According to PBE0-D3(BJ) on r²SCAN+rVV10 geometries, non-crystalline As$_{2}$Se$_{3}$ (over 5 realizations of a 105-atom cell) (remark: a learned potential made the glass) has a calculated median gap at Γ with tail states of 2.58 eV.